Computed values

According to HSE06 on r2SCAN geometries, a Ga atom (bonded to 5 O; 3.30 Å from the defect) at an O vacancy (charge +2; the missing O was bonded to 2 In and 1 Ga; nearest metals Ga at 2.0 Å, In at 2.1 Å, In at 2.5 Å, In at 3.0 Å and In at 3.2 Å) in amorphous In-Ga-O with In:Ga = 1:2 (remark: such values missed their lab check; a learned potential made the glass) has a ⁷¹Ga quadrupolar coupling constant C_Q of 16.4 MHz.

At the TASK on r2SCAN geometries level, P-doped ZnO (P63mc, 1.39% of Zn sites substituted, 5.9×10²⁰ cm⁻³) (periodic array of neutral dopants, at the undoped r2SCAN lattice, site symmetry 3m, no spin-orbit coupling) (remark: not checked against measurements) shows a VBM energy of the doped crystal relative to the pristine VBM, after alignment at the host cores of 0.022 eV, a spectral weight retained by the valence band edge of 87 %, a P character at the top of the valence band of 0.0 %, a host-core-aligned shift of the conduction band minimum (CBM) with doping of -0.154 eV, a CBM spectral weight of 96 % and a P contribution to the conduction band minimum of 0.7 %.

According to r2SCAN+rVV10//rev-vdW-DF2, the reaction Al(CH3CH(CH2)CH3)3* → Al(CH3CH(CH2)CH3)2* + CH3CH(CH2)CH3* on Al-terminated θ-CuAl2(001) precovered with 1.6 dmap per nm² (1.83 nm² cell, dmap: 1-dimethylamino-2-propoxide) (remark: the same calculation in rev-vdW-DF2 missed its lab check on clean surfaces' barriers; the layer rearranges into a higher form than its reference, and a lower one may exist; an adsorbed state may be short-lived; it may split as it lands; the surface itself rearranges) has a transition-state energy relative to the adsorbed reactant of 0.37 eV.

According to HSE06 hybrid DFT, interstitial O near the SiO2/Si0.75Ge0.25(001) interface, with Si0.75Ge0.25 strained to match Si (0.1 Å into the Si0.75Ge0.25 from interface 1, bonded to 2 Si at charge 0, bonded to 2 Si at charge -2, Fermi level at the VBM of Si0.75Ge0.25, against O2 molecules) (remark: one site in one model; its rebonding leaves an atom further out short of a bond; not checked against measurements) has a ΔE_f, charge state -1 of -0.42 eV and a ΔE_f, charge state -2 of 0.35 eV.